Zn8In2O11 in Immm was studied in r²SCAN, where its bulk modulus equals 148 GPa. The (011) surface of Ca₂ZnAl intermetallic in Pmc2₁ was studied in r²SCAN, where its r2SCAN E_ads(NH₃, molecular) equals -0.87 eV. MgAl2Si10O24 in Cm was studied in r²SCAN, where its atomic volume equals 20.9 Å³ per atom. Within r²SCAN, the (301) surface of Mo9Zn7Al20 in C2/m is found to have a workfunction of 4.44 eV. Na₆Zn₃Si₃Se₈S₄ in I-42m was studied in r2SCAN+rVV10, where its net spin moment equals 0.00 Bohr magnetons per atom. Within r²SCAN, Tm8Co3Pt21 in I4/mmm (remark: 4f moments left out; the magnetic order is undecided) is found to have a net spin moment of 0.19 Bohr magnetons per atom. Within r2SCAN+rVV10, Hg2GeTe4 in I-4 is found to have a bulk modulus of 33 GPa. Within r²SCAN, the (100) surface of CaFe₄Pt₂ intermetallic in P4₂/mnm is found to have a surface energy of 1.69 J/m^2. Within r²SCAN, MgPdAu₂ intermetallic in P4/mmm is found to have an atomic volume of 16.3 Å³ per atom. Within r2SCAN+rVV10, the indium tin telluride InSnTe₂ in R-3m is found to have a shear modulus of 17 GPa and a modulus of elasticity in tension of 45 GPa. The (101) surface of NbRh intermetallic in P4/mmm was studied in r²SCAN, where its workfunction equals 4.53 eV. The (001) surface of cesium lanthanum tin telluride CsLa₃SnTe₃ in P2₁/m was studied in r²SCAN (remark: may be polar), where its surface energy equals 0.64 J/m^2. Sc2Ru3Si in P63/mmc was studied in r²SCAN (remark: the magnetic order is undecided), where its net spin moment equals 0.30 Bohr magnetons per atom. Rh₂Bi intermetallic in P6₃/mmc was studied in r2SCAN+rVV10, where its E_form equals 0.04 eV atom⁻¹. Within r²SCAN, SrSi₄O₉ in C2/m is found to have an atomic volume of 13.7 Å³ per atom. WB₆O₁₂ in R-3 was studied in r²SCAN, where its computed energy band gap equals 3.80 eV. Mg7Be15In2Te24 in P1 was studied in HSEsol, where its highest magnetic moment on any atom equals 0.21 Bohr magnetons and its magnetization equals 0.02 T. Ni₅TlGa₂ intermetallic in I4/mmm was studied in r²SCAN, where its computed energy band gap equals 0.00 eV. Fe7Ge4 in R-3m was studied in r²SCAN, where its density equals 7.89 g/cm^3, its formation energy with respect to competing phases equals 104 meV/atom, its cohesive energy per atom equals 4.34 eV atom⁻¹ and its total DOS at the Fermi energy equals 0.28 per eV per atom. Within r²SCAN, Cs₂TiTeS₂ in C2/m is found to have a density of 3.54 g/cm^3 and a cohesive energy per atom of 3.84 eV atom⁻¹. Within band alignment (HSE06, as a correction to r2SCAN), the (10-1) surface of Sc2TiO5 in C2/c (remark: about 0.9 eV less on a face of like energy) is found to have an E_CBM − E_CBM(GaAs) at the HSE06 level of 1.10 eV and a lower of the electron and hole barriers from GaAs (HSE06, most stable facet) of 1.10 eV. Within r²SCAN, the (210) surface of Zr₃TeO₈ in P-1 is found to have a surface energy of 0.83 J/m^2. NaTi₄SiN₃ in Cmcm was studied in r²SCAN, where its shear modulus equals 50.7 GPa and its modulus of elasticity in tension equals 130 GPa. Sc2B3C in Imm2 was studied in r²SCAN, where its atomic volume equals 9.4 Å³ per atom.